Formula, Case, Method, Remark, Interatomic distance from the attacked Sr center to the leaving-group O [Å], Sr–N_mol distance at the attacked Sr [Å], d(N_molecule–H_transferred) [Å], Distance d(O–H) between the leaving and transferred atoms [Å]
a-SrTiO3, "reaction Sr-O + NH3 → Sr-NH2 + H-O of one molecule with one Sr-O bond, at one 2.79 Å bond picked as typical, with the attacked Sr bonded to 8 O, and the leaving O to 3 Ti and 2 Sr at angles of 75°, 83°, 88° and 161° to the bond, in the product", r²SCAN+rVV10, a learned potential made the glass; other bonds change too; the attacked bond doesn't fully break, 2.91, 3.08, 3.72, 1.00